Calculated properties

When a Si atom (bonded to 3 H and N; one of 3 alike) of intact adsorbed trisilylamine on dehydrated amorphous SiO$_2$ with strained, exposed Si sites and 1.4 free OH/nm² (areal coverage of 0.69 per square nanometer) is calculated with HSE06 ΔSCF on r²SCAN+rVV10 geometries (remark: not checked against measurements; one small patch, and a learned potential made the glass; the surface is metastable, as it has a lower form; at best metastable, as a reacted form is lower), the core-level Si 2p3/2 binding-energy shift (relative to Si bonded to 3 H and N in gaseous SiH3(NSi2H6)) is 0.68 eV.